When the (110) surface of MnAuSb (F-43m) (ending in MnAuSb over MnAuSb) is calculated with r²SCAN, the moment within spheres of topmost atoms (Mn) is 4.24 μB. When the (310) monoclinic In2MgSc3 surface (C2/m) (In2MgSc3-terminated, with In2MgSc3 beneath) is calculated with r²SCAN, the tensile surface stress averaged over directions is 0.8 N/m. When oxygen at the arsenic position in hexagonal AgAsBa (P6_3/mmc) (Δμ at the growth limit of lowest defect ΔH_f) is calculated with r2SCAN+rVV10 with HSE06 band edges, the formation energy with Fermi level in mid gap is 3.17 eV. When O vacancy in Gd2S3-type Y2O3 (Pnma) (site 4c at 0.36 0.25 0.56, in the growth that favours it most) is calculated with r2SCAN with HSE06 band edges, the formation energy with Fermi level at valence band top (charge +2) is -7.11 eV. When the (001) surface of CaWO4 (I41/a) (ending in 2 O over CaW, from the bulk band edges) is calculated with HSE06, the ionization energy is 8.7 eV. When gadolinium at the lanthanum position in rhombohedral La6O12W (R-3) is calculated with r2SCAN with HSE06 band edges (remark: further charges may be stable), the unpaired electrons outside 4f shells (charge +2) is 0.00, the unpaired electrons outside 4f shells (charge +1) is 1 and the unpaired electrons outside 4f shells (charge 0) is 0.00. We ran r2SCAN with HSE06 band edges on lithium at the strontium position in Ruddlesden-Popper O4Sr2Ti and found that its transition level above valence band (0/-1) is 0.76 eV and its transition level below conduction band (0/-1) is 2.76 eV. We ran r²SCAN on the (101) tetragonal P2PrRu2 surface (I4/mmm) (P-terminated, with Ru beneath) and found that its tensile surface stress averaged over directions is 2.0 N/m. When a vacant aluminum site neighboring beryllium at the aluminum position in zinc blende AlAs is calculated with r²SCAN (remark: the host may rearrange around Be_Al–v_Al(0); Be_Al–v_Al can rearrange into a lower defect; v_Al(+1) can rearrange into a lower defect; v_Al can rearrange into a lower defect), the binding energy (positive if they attract) (Be_Al(-1) + v_Al(+1) → Be_Al–v_Al(0)) is 0.75 eV. When Sn on In's site in AgInTe2 (I-42d) is calculated with r2SCAN+rVV10 with HSE06 band edges, the transition level above valence band (+1/0) is 0.79 eV and the transition level below conduction band (+1/0) is 0.20 eV. We ran HSE06 on Si on Sb's site next to Te on Sb's site in zinc-blende GaSb (F-43m) and found that its binding energy (positive if they attract) (Si_Sb(-1) + Te_Sb(+1) → Si_Sb–Te_Sb(0)) is 0.23 eV. We ran r2SCAN+U on the (1-12) surface of Na4FeO4 (P-1) (ending in O (out of Na4O4) over Na (out of Na2FeO2), NaFeO2 (out of Na2FeO2), Na4O3 (out of Na4O4) and Na2FeO2, from the bulk band edges) and found that its ionization energy is 4.5 eV. When the (10-10) trigonal AsO6SbSr surface (P312) (terminated by 2 O, with Sb beneath, from the bulk band edges) is calculated with HSE06, the ionization energy is 9.1 eV. When lithium at the cadmium position in monoclinic Cd3SSe2 (Cc) (Wyckoff position 4a (0, 0.08, 0)) is calculated with HSE06, the transition level above valence band (+1/0) is 0.06 eV, the transition level below conduction band (+1/0) is 1.63 eV, the transition level above valence band (0/-1) is 0.08 eV and the transition level below conduction band (0/-1) is 1.61 eV. When a randomly mixed alloy of ZnTe0.889Se0.111 (F-43m) is calculated with HSE06, the calculated band gap with spin-orbit coupling is 1.97 eV and the calculated gap bowing is 1.21 eV. We ran HSE06 on a vacant silicon site in monoclinic Ag2CdSe3SiTe (Cm) (remark: further charges may be stable) and found that its transition level above valence band (+2/0) is 0.49 eV, its transition level below conduction band (+2/0) is 0.72 eV, its transition level above valence band (0/-2) is 1.08 eV and its transition level below conduction band (0/-2) is 0.13 eV. We ran r²SCAN on the (110) surface of Ru2FeSi (Fm-3m) (ending in Ru2FeSi over Ru2FeSi) and found that its moment within spheres of topmost atoms (Ru) is 0.48 μB and its moment within spheres of topmost atoms (Fe) is 3.30 μB. When Cu migration by the interstitial mechanism in ZnSe (zinc-blende, charge +1) is calculated with r²SCAN (remark: this method missed its lab check), the migration barrier (in all three dimensions) is 0.29 eV. When interstitial tellurium in defect chalcopyrite Ga2Te4Zn is calculated with r2SCAN+rVV10 with HSE06 band edges (remark: further charges may be stable), the unpaired electrons (charge +2) is 0.00, the unpaired electrons (charge 0) is 0.00 and the unpaired electrons (charge -1) is 1. We ran DD-RSH-CAM on aluminum at the magnesium position in cubic ordered Mg0.75Hg0.25Te (P-43m) and found that its transition level above valence band (+1/0) is 2.49 eV and its transition level below conduction band (+1/0) is 0.03 eV. We ran r²SCAN on the (100) tetragonal Np2Se5 surface (P4_2/nmc) (Se-terminated, with Np2Se3 beneath) and found that its surface energy is 0.6 J/m2. When the (01-12) rhombohedral InRu4Zr3 surface (R-3m) (terminated by a half-occupied layer of Ru, with 2 Zr, 2 Ru and ZrIn beneath) is calculated with r²SCAN, the work function is 3.6 eV. We ran HSE06 on the (11-20) rhombohedral F6IrK surface (R-3) (F-terminated, with F, F and KIr beneath, from the bulk band edges) and found that its ionization energy is 8.8 eV. We ran r²SCAN on the (001) β-Ta surface (P4_2/mnm) (terminated by 11 Ta, with 4 Ta beneath) and found that its work function is 4.3 eV. As measured, Ta (Im-3m) has a work function of 4.15 eV (single crystal, (001) face). We ran r²SCAN on the (100) cubic BaPdSi surface (P2_13) (Pd-terminated, with Ba beneath) and found that its surface energy is 1.0 J/m2. We ran r2SCAN+rVV10 with HSE06 band edges on F on Br's site in RbTi2Br9 (P2/c) (site 2f at 0.5 0.46 0.25, in equilibrium with the phases into which the crystal would decompose) and found that its formation energy with Fermi level at valence band top (charge 0) is 0.42 eV. We ran r²SCAN on a neutral vacant tungsten site in orthorhombic O3W (Pbcn) (μ_W at the W-rich limit) and found that its defect formation energy is 13.7 eV. When Ni on Bi's site in skippenite (Bi2TeSe2) (R-3m) is calculated with r2SCAN+rVV10 with HSE06 band edges (remark: further charges may be stable), the unpaired electrons (charge +1) is 0.00, the unpaired electrons (charge -1) is 2 and the unpaired electrons (charge -3) is 0.00. We ran r2SCAN with HSE06 band edges on tetragonal I3NaO8 (P-4) and found that its n type limit below conduction band is 2.17 eV. When the (10-11) trigonal Ni2Pt7 surface (P-31m) (NiPt2-terminated, with 3 Pt beneath) is calculated with r²SCAN, the surface energy is 2.1 J/m2. When interstitial lanthanum in rhombohedral La6MoO12 (R-3) is calculated with r2SCAN with HSE06 band edges (remark: further charges may be stable), the unpaired electrons (charge +3) is 0.00, the unpaired electrons (charge +2) is 1 and the unpaired electrons (charge +1) is 0.00. When the (001) orthorhombic Br3CsPb surface (terminated by 2 Br, with Br beneath) is calculated with r2SCAN+rVV10, the tensile surface stress averaged over directions is 0.0 N/m.